First-principles data

[scalar-relativistic r²SCAN] Fe–I pair (neutral atoms, isolated), spin treatment: unrestricted, state: lowest found: spin-squared expectation value ⟨S²⟩ at 1.3 Å = 3.76, spin-squared expectation value ⟨S²⟩ at 1.4 Å = 3.77, spin-squared expectation value ⟨S²⟩ at 1.5 Å = 3.77, spin-squared expectation value ⟨S²⟩ at 1.6 Å = 3.77, spin-squared expectation value ⟨S²⟩ at 1.8 Å = 3.77, spin-squared expectation value ⟨S²⟩ at 2 Å = 3.78
[scalar-relativistic r²SCAN] Kr–Tc pair (neutral atoms, isolated), spin treatment: unrestricted, state: lowest found: spin-squared expectation value ⟨S²⟩ at 2.2 Å = 8.77, spin-squared expectation value ⟨S²⟩ at 2.4 Å = 8.77, spin-squared expectation value ⟨S²⟩ at 2.6 Å = 8.77, spin-squared expectation value ⟨S²⟩ at 2.8 Å = 8.76, spin-squared expectation value ⟨S²⟩ at 3 Å = 8.76
[scalar-relativistic r²SCAN] Br–La pair (neutral atoms, isolated), spin treatment: unrestricted, state: lowest found: spin-squared expectation value ⟨S²⟩ at 1.3 Å = 6.01, spin-squared expectation value ⟨S²⟩ at 1.4 Å = 2.48, spin-squared expectation value ⟨S²⟩ at 1.5 Å = 2.01, spin-squared expectation value ⟨S²⟩ at 1.6 Å = 2.01, spin-squared expectation value ⟨S²⟩ at 1.8 Å = 2.00, spin-squared expectation value ⟨S²⟩ at 2 Å = 2.00
[scalar-relativistic r²SCAN] Mn–Sn pair (neutral atoms, isolated), spin treatment: unrestricted, state: lowest found: spin-squared expectation value ⟨S²⟩ at 0.3 Å = 0.75, spin-squared expectation value ⟨S²⟩ at 0.35 Å = 0.75, spin-squared expectation value ⟨S²⟩ at 0.4 Å = 0.86, spin-squared expectation value ⟨S²⟩ at 0.45 Å = 1.59, spin-squared expectation value ⟨S²⟩ at 0.5 Å = 0.77, spin-squared expectation value ⟨S²⟩ at 0.6 Å = 0.76